At the HSE06@PBE level, Mg$_2$RbAgF$_6$ (space group P4/mmm) (2 + 2 superlattice) shows a calculated E$_{gap}$ of 4.67 eV.